DFT results

Calculations on MgBC (11-20) (space group No. 187) (film 10.0 angstroms in thickness) with GGA-PBEsol yield a work function of 3.43 eV.